First-principles data

formula & space group & system & theory & remark & result \\
\hline
CuC4N2H4Cl2 & - & Cd substituting for Cu in a sheet, 1 in 4 & r2SCAN & - & E_vac − E_CBM 4.85 eV \\
In2MnTeO8(100) surface & No. 65 & 9.9 Å slab & LDA+U & - & net magnetization 0.14 μ_B/atom \\
K2PbSnAs2 & No. 156 & - & PET-MAD-S 1.6+D3(BJ) (machine-learned potential) & without LO-TO splitting & highest optical phonon frequency at Γ 207 1/cm \\
Ba4InO(001) surface & No. 88 & 9.0 Å slab & vdW-DF & - & average DOS within approximately ±0.2 eV of the Fermi level 1.064 states/eV per atom \\
CaAu10Cu2 & No. 2 & neutral Au monovacancy (12-fold site), 26-atom supercell, referenced to the pure elements & LDA & doubtful: it includes the strain energy of another functional's geometry & formation energy 1.99 eV \\
RuPd2NiGe2 & No. 137 & - & PET-OMat-S (machine-learned potential) & - & K0 157 GPa \\
TaCo6Al5 & No. 65 & - & BEEF-vdW & - & average DOS within approximately ±0.4 eV of the Fermi level 0.507 states/eV per atom; spin polarization near the Fermi level 31.86 %; maximum spin magnetic moment on a single atom 0.473 μ_B \\
Ti3Ga & Pm-3n & Al substituting for Ga, 1 in 8 & r2SCAN & - & substitution energy E_sub 0.44 eV \\